AlH₂(CH₃)* on Al-terminated RuAl(100)
functional: rev-vdW-DF2
remark: this method missed its lab check on binding energies
Gibbs adsorption energy within the harmonic approximation at 200 °C and 10 Pa: -1.03 eV
Gibbs adsorption energy within the harmonic approximation at 300 °C and 10 Pa: -0.76 eV
Gibbs adsorption energy within the harmonic approximation at 400 °C and 10 Pa: -0.49 eV

cyclo-CH₂CH₂CH₂CHCH adsorbed on Rh(111)
functional: r2SCAN+rVV10//rev-vdW-DF2
remark: the same calculation in rev-vdW-DF2 missed its lab check on binding energies; the slab's lower magnetic state isn't used
Gibbs adsorption energy within the harmonic approximation at 200 °C and 10 Pa: -0.48 eV
Gibbs adsorption energy within the harmonic approximation at 300 °C and 10 Pa: -0.21 eV
Gibbs adsorption energy within the harmonic approximation at 400 °C and 10 Pa: 0.05 eV

Ru(dmbd)(CO)3 adsorbed on Ru/Si-terminated CsCl-type RuSi(110), dmbd: 2,3-dimethylbutadiene
functional: optB88-vdW//rev-vdW-DF2
remark: the same calculation in rev-vdW-DF2 missed its lab check on binding energies
Gibbs adsorption energy within the harmonic approximation at 200 °C and 10 Pa: 0.45 eV
Gibbs adsorption energy within the harmonic approximation at 300 °C and 10 Pa: 0.73 eV
Gibbs adsorption energy within the harmonic approximation at 400 °C and 10 Pa: 1.00 eV

TaF3 adsorbed on Si-terminated TaSi2(10-12)
functional: RPBE//rev-vdW-DF2
remark: the same calculation in rev-vdW-DF2 missed its lab check on binding energies; some starts fell apart, so it may be short-lived
Gibbs adsorption energy within the harmonic approximation at 200 °C and 10 Pa: -0.87 eV
Gibbs adsorption energy within the harmonic approximation at 300 °C and 10 Pa: -0.60 eV
Gibbs adsorption energy within the harmonic approximation at 400 °C and 10 Pa: -0.33 eV

Al-terminated γ-TiAl(110) slab with an adsorbed fluorine atom
functional: RPBE//rev-vdW-DF2
remark: the same calculation in rev-vdW-DF2 missed its lab check on binding energies
Gibbs adsorption energy within the harmonic approximation at 200 °C and 10 Pa: -3.85 eV
Gibbs adsorption energy within the harmonic approximation at 300 °C and 10 Pa: -3.64 eV
Gibbs adsorption energy within the harmonic approximation at 400 °C and 10 Pa: -3.43 eV

CH3CH2CH3 adsorbed on Mo/Si-terminated tetragonal MoSi2(110)
functional: optB88-vdW//rev-vdW-DF2
remark: the same calculation in rev-vdW-DF2 missed its lab check on binding energies
Gibbs adsorption energy within the harmonic approximation at 200 °C and 10 Pa: 0.54 eV
Gibbs adsorption energy within the harmonic approximation at 300 °C and 10 Pa: 0.76 eV
Gibbs adsorption energy within the harmonic approximation at 400 °C and 10 Pa: 0.98 eV

SiH₃I/Ti₅Si₃(0001) with mixed Si/Ti termination
functional: r2SCAN+rVV10//rev-vdW-DF2
remark: the same calculation in rev-vdW-DF2 missed its lab check on binding energies; run without spin, with rev-vdW-DF2's change with spin added; the program warned about an electronic state; an adsorbate has partly split
Gibbs adsorption energy within the harmonic approximation at 200 °C and 10 Pa: -1.73 eV
Gibbs adsorption energy within the harmonic approximation at 300 °C and 10 Pa: -1.47 eV
Gibbs adsorption energy within the harmonic approximation at 400 °C and 10 Pa: -1.21 eV

Ru(10-15) with adsorbed O₃
functional: rev-vdW-DF2
remark: this method missed its lab check on binding energies; some starts fell apart, so it may be short-lived
Gibbs adsorption energy within the harmonic approximation at 200 °C and 10 Pa: -2.84 eV
Gibbs adsorption energy within the harmonic approximation at 300 °C and 10 Pa: -2.60 eV
Gibbs adsorption energy within the harmonic approximation at 400 °C and 10 Pa: -2.37 eV